Calculations on V2CrScO6 [R3, No. 146] with HSE06 yield a largest atomic moment of 2.45 μB, a magnetisation of 0.00 T and a lead of parallel spins over the best other order of -9 meV per magnetic atom.
With r2SCAN+rVV10, we obtain for Cs2GaTaSe3S2 [C2] a theoretical least direct gap of 0.74 eV.
With r²SCAN, we obtain for the RhAl4F15 (10-14) surface [R32, No. 155] (remark: may be polar) a surface energy of 1.3 J/m2.
With r2SCAN+rVV10, we obtain for La4GeS3 [I4/mmm] a net moment of 0.0 μB/atom.
With r²SCAN, we obtain for the Na4TeO5 (010) surface [P-1, No. 2] a surface energy of 0.7 J/m2.
Calculations on BiSn2Pt3Hf2Lu [C2221, No. 20] with r²SCAN yield a shear modulus of 63 GPa and a Young's modulus of 162 GPa.
With DD-r2SCANH with spin-orbit coupling, we obtain for Ba3SiO5 [I4/mcm] a theoretical band gap of 6.2 eV.
With r2SCAN+rVV10, we obtain for In4Se3S [P63mc, No. 186] a density of 5.27 g/cm³, an energy above competing phases of 8 meV/atom and a cohesive energy of 3.38 eV/atom.
With r²SCAN, we obtain for SnAlInCdN4 [I-4, No. 82] a net moment of 0.0 μB/atom.
With r2SCAN+rVV10, we obtain for the In2PtLi (210) surface [Fm-3m, No. 225] (remark: perhaps lowered by a distortion) a surface energy of 1.0 J/m2.
Calculations on scandium sesquitelluride [R-3m, No. 166] with r2SCAN+rVV10 yield a density of 5.24 g/cm³, an energy above competing phases of 58 meV/atom and a cohesive energy of 4.57 eV/atom. In the lab, Sc2Te3 (phase not stated) shows a density of 5.29 g/cm³ and a cohesive energy of 4.38 eV per atom (heats of formation).
Calculations on the (10-10) surface of Pt5Al [P-62m] with r²SCAN yield a surface energy of 1.7 J/m2.